Computed values

1. InGaSe2 (R3m), sheet, 3 layers: HSE06@PBE calculated band gap 1.30 eV
2. NaCrSe2 (R-3m), neutral Cr vacancy, 28-atom cell: PBEsol mean outward NN displacement Δr around the defect 0.151 angstrom, largest displacement of a host atom 0.162 angstrom
3. orthorhombic GeSiO$_4$ (Cmmm), N at the O position ($\mathrm{N_{O}}$) (next to 2 Ge and 1 Si), doped with 12.5% nitrogen and biaxially strained by -1% in the (001) plane (tetragonal {001}): r2SCAN total magnetic moment per cell 1 μB, largest atomic spin magnetic moment 0.609 μB
4. Al2AsP (P21/m): PBEsol Vickers hardness predicted by an empirical model 5.756 GPa, polycrystalline longitudinal sound velocity 6.402 km/s, speed of sound (shear waves, polycrystal) 3.584 km/s, Debye temperature (elastic) 421.6 K
5. Ruddlesden–Popper Ba$_3$Zr$_2$O$_7$, Cl at the O position ($\mathrm{Cl_{O}}$) (site 3 of 3), 1/14 substitution: vdW-DF2 calculated largest E$_g$ near the Fermi energy 3.156 eV, calculated ε(lowest unoccupied) − ε(highest occupied) 0.000 eV
6. GeBi2Te4, sheet, under +1% of biaxial strain in its plane: PW91 ionization potential 5.24 eV
7. trigonal MnFeSe$_2$ (P-3m1), (11-20)-oriented surface, t$_{film}$ = 7.6 Å: PET-OMat-S (machine-learned potential) E$_{surf}$ 0.44 J/m²
8. Nb$_2$CS$_2$, P at the S position ($\mathrm{P_{S}}$) in a sheet, 7.14% P doping: PBEsol (remark: doubtful) E$_{vac}$ − E$_F$ 5.65 eV
9. rhombohedral NiO (R-3m), Sb at the Ni position ($\mathrm{Sb_{Ni}}$), 1/14 substitution: PBEsol cell parameter a 2.972 angstrom, c-axis length 7.200 angstrom, ΔV$_{atom}$/V$_{atom}$ 4.996 %
10. Ga2TeSe, sheet: r2SCAN (remark: doubtful) ionization potential 5.76 eV
11. Mo2SSe3 (P3m1): optB88-vdW calculated largest E$_g$ near the Fermi energy 0.785 eV, calculated ε(lowest unoccupied) − ε(highest occupied) 0.785 eV
12. Ag (Fm-3m), (001) surface, 6.2 Å film: PBE average nearest-neighbour interatomic distance 2.903 angstrom, slab thickness d between the centres of the outermost atoms 4.064 angstrom, minimum nearest-neighbour distance 2.903 angstrom
13. InGaPSb (R3m), neutral Ga-on-In antisite, under -0.75% of biaxial strain in the (0001) plane (on the ordered crystal's own axes), 28-atom cell, from the pure elements: PBEsol ΔE$_f$ -0.10 eV
14. body-centered cubic Nb: PBE cell parameter a 3.310 angstrom [experimental value: a = 3.3 Å (293 K, X-ray diffraction)]
15. HfTi2N3 (Immm), (001) surface, 9.3 Å film: PBE E$_{surf}$ 2.57 J/m²
16. trigonal Ga$_2$SeS (P3m1), free-standing 2D crystal, 3-layer: r2SCAN (remark: doubtful) ionization potential 5.88 eV